DFT results

crystal	symmetry	method	remark	energy relative to the composition-weighted average of Mg₂Cd₂S₃Se and Mg₂Zn₂S₃Se in their Amm2 forms [meV/atom]
Mg₂ZnCdS₃Se	Amm2	DFT-LDA	doubtful: it includes the strain energy of another functional's geometry	20.20